Simulation summary

HfCu2Tl2Te4 [C222]; r²SCAN+rVV10; net magnetization: 0.00 μB/atom
EuAsO4 [I41/a]; r2SCAN (remark: the magnetic order is undecided); maximum on-site magnetic moment: 5.97 μ_B; net magnetization: 0.95 T; magnetic energy difference ΔE = E_other − EFM (lowest-energy other order): 0.0 meV per magnetic atom